According to HSE06, Li on Al's site next to Y on Al's site in wurtzite AlN (space group P63mc) (in its lowest form at each charge) (remark: not checked against measurements) has a relaxation volume (charge -2, Fermi level at the valence band top) of 15.8 Å³, a relaxation volume (charge -2, Fermi level at the conduction band bottom) of 1.8 Å³, a slope of the formation energy with tensile biaxial strain in the (001) plane (charge -2, Fermi level at the valence band top) of -663 meV/%, a slope of the formation energy with tensile strain under uniaxial stress along [100] (charge -2, Fermi level at the valence band top, minimum over orientations) of -243 meV/% and a slope of the formation energy with tensile strain under uniaxial stress along [100] (charge -2, Fermi level at the valence band top, maximum over orientations) of -231 meV/%.

According to r²SCAN, Sr on Hf's site next to interstitial Cu in monoclinic HfO2 (space group P21/c) (in its lowest form at each charge) (remark: not checked against measurements) has a relaxation volume (charge +1, Fermi level at the valence band top) of 20.9 Å³, a relaxation volume (charge +1, Fermi level at the conduction band bottom) of 21.8 Å³, a slope of the formation energy with tensile biaxial strain in the (001) plane (charge +1, Fermi level at the valence band top) of -391 meV/% and a slope of the formation energy with tensile strain under uniaxial stress along [100] (charge +1, Fermi level at the valence band top) of -197 meV/%.